DFT results

We ran DFT-r2SCAN on CuGe3Se4 (Pmn21) and found that its 3d orbital population per Cu atom (occupied states) is 9.8, its Cu 3d-band center vs. E_F (occupied states) is -1.87 eV, its 4s orbital population per Ge atom (occupied states) is 1.8, its Ge 4s-band center vs. E_F (occupied states) is -7.44 eV, its 4p orbital population per Ge atom (occupied states) is 2.0 and its 4p orbital population per Se atom (occupied states) is 4.4.
When GaCaSr₂ (P4/mmm, no. 123) is calculated with DFT-r2SCAN, the real part of the dielectric function at 633 nm is -8.4 and the imaginary part of the dielectric function at 633 nm is 5.2.
When Fe₅V₂SiB₂ (P4/mbm, no. 127) is calculated with DFT-r2SCAN, the average V Bader charge is 1.19 e, the average Fe Bader charge is -0.28 e, the average Si Bader charge is 0.29 e and the average B Bader charge is -0.62 e.
We ran DFT-r2SCAN on Pd₅Mg₂Sc (I4/mmm, no. 139) and found that its average Bader volume per Sc atom is 10.2 Å3, its average Bader volume per Mg atom is 5.4 Å3 and its average Bader volume per Pd atom is 20.9 Å3.